compound; space group; case; functional; remark; result; experiment
Ni₂Te₃O₈; C2/c; -; r²SCAN+U; -; net spin moment 0.0 Bohr magnetons per atom; -
LaSiTe₃; R-3; light: lamp, lifetime: 1, gap: HSE06, bands: semilocal; AMSET (on r²SCAN's bands); -; "electron mobility μn in the solar cell 25.3 cm²/Vs; μp in the cell 4.0 cm²/Vs"; -
(01-12)-oriented Mg₂RhCu₃ surface; R-3m; -; r2SCAN meta-GGA; -; surface energy γ 1.5 J/m²; -
CdInSbTe; Pmn2₁; -; r²SCAN+rVV10; -; heat of formation -0.3 eV atom⁻¹; -
K₃FeO₃; C2/m; -; r²SCAN+U; -; heat of formation -1.6 eV atom⁻¹; -
ZrTiC; R3m; -; r2SCAN meta-GGA; -; "mass density 5.51 g/cm^3; energy above the convex hull of competing phases 60 meV/atom; cohesive energy Ec 6.68 eV atom⁻¹; Fermi-level density of states 0.59 per eV per atom"; -
C₄N₄S₃; Pbcn; -; r²SCAN+rVV10; -; bulk modulus B 14 GPa; -
MgCrV(PO₄)₂F₂; P-1; -; r²SCAN+U; -; theoretical E_gap 1.7 eV; -
Sr₃(AsO₄)₂; R-3m; -; HSE06 hybrid DFT; -; heat of formation -2.4 eV atom⁻¹; formation enthalpy -800.7 kcal/mol, or -2.671 eV/atom (single crystal, 298 K)
ThGeTe; I4/mmm; -; r2SCAN meta-GGA; -; "mass density 8.72 g/cm^3; energy above the convex hull of competing phases 10 meV/atom; cohesive energy Ec 5.16 eV atom⁻¹; Fermi-level density of states 0.20 per eV per atom"; ThGeTe (tetragonal): density 8.97 g/cm³ (powder, X-ray density)
(11-21)-oriented Y₃ZnIn₂ surface; P-3m1; -; r2SCAN meta-GGA; perhaps lowered by a distortion; surface energy γ 1.1 J/m²; -
ScTi₂N; Cmmm; -; r²SCAN+DMFT at 600 K with a fixed double counting, paramagnetic; -; "DMFT bandgap Eg in the PM phase 0.0 eV; m*/m_DFT from DMFT 1.10; Sommerfeld parameter γ per f.u. in dynamical mean-field theory (DMFT) 9.4 mJ/(mol K²); largest instantaneous local magnetic moment along one axis from DMFT 1.56 Bohr magnetons; max. long-lived local moment mz (DMFT, PM phase) 0.10 Bohr magnetons"; -
(20-25)-oriented Mn₃C₂ surface; R-3c; -; r2SCAN meta-GGA; -; surface energy γ 2.0 J/m²; -
(110)-oriented L21 Fe₂MnAl surface; -; -; r2SCAN meta-GGA; -; work function φ 4.8 eV; -
ThRuSi₃; I4mm; -; r2SCAN meta-GGA; -; "mass density 7.83 g/cm^3; energy above the convex hull of competing phases -29 meV/atom; cohesive energy Ec 6.00 eV atom⁻¹; Fermi-level density of states 0.32 per eV per atom"; -
Ti3GeO8; C222; -; r²SCANh; -; "theoretical direct band gap 3.70 eV; mass density 4.30 g/cm^3; energy above the convex hull of competing phases 32 meV/atom"; -